Computed values

crystal & method & remark & energy of formation from CH$_4$(g), H$_2$O(g) and H$_2$(g) [eV] \\
\hline
CCHCHCC(CHC)CHO adsorbed on Ru(10-15) & rev-vdW-DF2 & this method missed its lab check & 7.36 \\